Simulation summary

GGA-PBEsol predicts that CsRbKCrF6 (F-43m) has a bulk modulus K of 41 GPa. LDA gives Hf2Mn (Fd-3m) a DOS within ~0.4 eV of E_F of 0.929 states/eV per atom.